Calculated properties

According to r²SCAN, HfPtSi (space group Pnma) has a density of 13.89 g/cc, an energy relative to competing phases of -97 meV atom⁻¹, a cohesive energy of the solid of 6.73 eV atom⁻¹ and a Fermi-level density of states of 0.07 per eV per atom.
According to r²SCAN, Be7SiN6 (space group R-3m) (no spin) has a density of 2.86 g/cc and a cohesive energy of the solid of 5.51 eV atom⁻¹.
According to r²SCAN, NaBeSi (space group P4/nmm) has a density of 1.94 g/cc, a cohesive energy of the solid of 3.05 eV atom⁻¹ and a Fermi-level density of states of 0.465 per eV per atom.
At the r²SCAN level, hexagonal ScCuSi (space group P-62m) shows a density of 4.90 g/cc, an energy relative to competing phases of -47 meV atom⁻¹, a cohesive energy of the solid of 4.89 eV atom⁻¹ and a Fermi-level density of states of 0.16 per eV per atom. In the lab, it shows a density of 4.85 g/cm³ (Fe2P type, X-ray density, X-ray powder diffraction).
At the GGA-PBEsol level, cubic TcRuAl2 (space group Fm-3m) shows a density of 7.78 g/cc and a Fermi-level density of states of 0.96 per eV per atom.
At the r2SCAN+rVV10 level, CsAuO (space group I4/mmm) shows a density of 7.35 g/cc, an energy relative to competing phases of -48 meV atom⁻¹ and a cohesive energy of the solid of 3.43 eV atom⁻¹. Measurements on CsAuO (tetragonal, KAgO type, I-4) find a density of 7.26 g/cm³ (directly measured density).
At the r²SCAN level, tetragonal LaPtAuCd2 (space group I4mm) shows a density of 11.04 g/cc, a cohesive energy of the solid of 3.74 eV atom⁻¹ and a Fermi-level density of states of 0.515 per eV per atom.
According to r²SCAN, trigonal Ge2TeO6 (space group P-31m) has a density of 6.22 g/cc, an energy relative to competing phases of 114 meV atom⁻¹ and a cohesive energy of the solid of 4.46 eV atom⁻¹.
At the r2SCAN+rVV10 level, orthorhombic ZrSBr (space group Pmmn) shows a density of 4.64 g/cc, an energy relative to competing phases of -1 meV atom⁻¹, a cohesive energy of the solid of 5.28 eV atom⁻¹ and a Fermi-level density of states of 0.36 per eV per atom.
According to r²SCAN, HfS2 (space group Fd-3m) has a density of 5.80 g/cc, an energy relative to competing phases of 9 meV atom⁻¹ and a cohesive energy of the solid of 5.89 eV atom⁻¹. In experiments on HfS2 (P-3m1), the density is 6.03 g/cm³.
At the GGA-PBEsol level, triclinic Na2Ca(CO3)2 (space group P1) shows a density of 2.55 g/cc. Experiment gives Na2Ca(CO3)2 (nyerereite, Cmc21) a density of 2.47 g/cm³.
At the r²SCAN level, tetragonal Li2In3 (space group I4/mmm) shows a density of 5.68 g/cc, a cohesive energy of the solid of 2.34 eV atom⁻¹ and a Fermi-level density of states of 0.328 per eV per atom.